First-principles data

DFT (r2SCAN) gives the (100) facet of orthorhombic ordered In₀.₂Al₀.₈P₀.₆As₀.₄ (No. 44) (4.0 Å film) (remark: doubtful: it includes the strain energy of another functional's geometry) a surface energy σ of 0.7 J/m^2. DFT-PBEsol predicts that Co4HfZrSi2Ge2 (Amm2) has a density of states within about 0.4 eV of the Fermi energy of 0.628 states/eV per atom and a ΔH_mix relative to Co₄HfZrSi₄ (Cmmm) and Co₄HfZrGe₄ (Cmmm) of 1.938 meV per atom. DFT-PBE predicts that rhombohedral ordered AlP₀.₂As₀.₆Sb₀.₂ (No. 160) (remark: doubtful: it includes the strain energy of another functional's geometry) has a formation energy from the elements of -0.4 eV/atom. DFT-PBE gives a (001) film of Pt (about 10 Å thick, with Ni for the outermost Pt) a density of states within about 0.2 eV of the Fermi energy of 1.504 states/eV per atom, a degree of spin polarisation around E_F of -52.88 % and a maximum local spin moment of 0.910 μB. DFT (LDA) predicts that a sheet of trigonal H2 Mg4 O5 (No. 164) (1 layer) has an EA of 1.1 eV. hybrid DFT (HSE06) predicts that trigonal ordered Mg₀.₅Zn₀.₅S₀.₅Se₀.₅ (No. 156) has a calculated E_g of 2.8 eV. DFT (r2SCAN) predicts that neutral antisite Si on the Mg sublattice (site 1 of 2) in tetragonal ordered MgSn₀.₅Si₀.₅N₂ (No. 82) (32-atom cell) has a calculated widest DOS gap near the Fermi level E_F of 2.152 eV and a calculated electronic gap between occupied and empty levels of 0.000 eV. Experimentally, Ag (Fm-3m) has a mean surface energy of 1.1 J/m² (at the melting point). EAM (force field) gives the (100) facet of monoclinic Ag (No. 12) (10.3 Å film) a surface energy σ of 1.1 J/m^2. DFT-PBE gives the (112̄0) facet of trigonal ordered Cd₀.₅Zn₀.₅Te (No. 156) (4.5 Å film) a mean nearest-neighbour distance of 2.666 angstrom, a film thickness measured between the outermost atomic centers of 2.960 angstrom and a shortest interatomic distance of 2.594 angstrom. PBE+D3(BJ) predicts that the (110) facet of tetragonal ordered InP₀.₅As₀.₅ (No. 122) (8.5 Å film) (remark: doubtful: it includes the strain energy of another functional's geometry) has a surface energy σ of 0.7 J/m^2. PBE+D3(BJ) gives alpha-PbO (No. 129) an arithmetic mean of the Voigt and Reuss shear moduli of 11.72 GPa, an aggregate Young's modulus Y (VRH) of 31.01 GPa, an elastic constant C11 of 64.71 GPa, an elastic constant C12 of 63.96 GPa, an elastic constant C13 of 15.46 GPa and an elastic constant C33 of 21.15 GPa. DFT-PBE predicts that cubic ordered GaSb₀.₂₅P₀.₇₅ (No. 215) has a calculated E_g of 0.3 eV.